crystal; space group; theory; result
monoclinic Sr2Bi2O5; P21/m; r²SCAN; "electron mass (along c) 0.21 m_e; electron mass (along b) 1.9 m_e; electron mass (normal to the bc plane) 4.9 m_e"
cubic Eu3Ir4Ge4; I-43m; r²SCAN; volume 20.3 Å³/atom
orthorhombic Zr5TiIn6; Immm; r²SCAN; "elastic constant (C44) 82.1 GPa; elastic constant (C55) 60.3 GPa; elastic constant (C66) 82.3 GPa"
Fe5O7F3; Pmn21; r2SCAN+U shifted to the HSE06 gap; "refractive index at long wavelengths 2.78; electronic permittivity 7.71; refractive index at 589 nm 3.01; birefringence at long wavelengths 0.339; birefringence at 589 nm 0.372; onset of direct absorption at 1 per μm 1.49 eV"
orthorhombic CaIrAl4; Pmma; r²SCAN; "interband ε2 (0.5 eV) 25; interband ε2 (0.75 eV) 14; interband ε2 (1 eV) 11; interband ε2 (1.25 eV) 9.4; interband ε2 (1.5 eV) 12; interband ε2 (2 eV) 28"
trigonal SmPu2O6; P-3m1; r²SCAN; "nearest neighbours (Pu–O) 2.15 Å; nearest neighbours (Sm–O) 2.40 Å"
monoclinic GeV2Br6; C2/m; r2SCAN+U+rVV10 shifted to the HSE06 gap; "onset of direct absorption at 1 per μm 3.42 eV; calculated onset above band gap 0.10 eV; onset of direct absorption at 10 per μm 3.84 eV; direct absorption at 589 nm 0.00 per μm; efficiency of an ideal solar cell 0.5 μm thick by direct absorption 1.6 %"
trigonal SrMg2S3; P-3m1; HSE; "calculated least direct gap 3.98 eV; calculated band gap with spin-orbit coupling 3.53 eV"
PmHBr2; R3m; r2SCAN+rVV10 shifted to the HSE06 gap; "refractive index at long wavelengths 2.08; electronic permittivity 4.34; refractive index at 589 nm 2.15; birefringence at long wavelengths 0.090; birefringence at 589 nm 0.107; Abbe number 24"
triclinic AgIn6Sn; P-1; r²SCAN; bulk modulus 41 GPa
trigonal In2Te3; P-3m1; r2SCAN+rVV10; "plasma frequency 2.75 eV; rms Fermi velocity 4.96 ×10⁵ m/s; resistivity times mean free path 35.7 ×10⁻¹⁶ Ω m²; lowest plasma frequency 2.54 eV; highest plasma frequency 3.13 eV; resistivity times mean free path along best axis 24.4 ×10⁻¹⁶ Ω m²"
tetragonal SrGeN2; I-42d; r2SCAN shifted to the HSE06 gap; "refractive index at 589 nm (across c) 2.34; refractive index at 589 nm (along c) 2.22"